Crystal  Symmetry  System  Method  Remark  Result  experiment
Zr5Sb3  P63/mcm  (10-12) surface  r2SCAN+rVV10  -  work function 3.92 eV  -
ordered Sn0.0625Si0.9375F4  P-43m  -  rev-vdW-DF2  -  density 2.26 g/cm³; energy above competing phases 13 meV/atom  -
In2SiTe6  C2/c  -  HSE06  -  calculated band gap 1.37 eV  -
monoclinic InGaO3  -  -  DD-RSH-CAM with spin-orbit coupling  -  calculated band gap 4.80 eV  band gap = 3.3 eV (β-Ga2O3 type, approximate)
CdAsP  C2  -  r2SCAN+rVV10  -  formation energy -0.14 eV/atom  -
barium magnesium zinc nitride BaMg40Zn7N32  Imm2  (011) surface plane  r²SCAN  perhaps lowered by a distortion  surface energy 1.33 J/m2  -
CaTe3O8  C2/c  -  DD-r2SCANH with spin-orbit coupling  -  calculated band gap 4.47 eV  -
Ag3TeS  P-1  -  r2SCAN+rVV10  -  magnetic moment 0.00 μB/atom  -